Simulation summary

Compound	Symmetry	Theory	Formation energy per atom [eV atom⁻¹]
Tl2HgTe4	No. 70	r²SCAN+rVV10	-0.17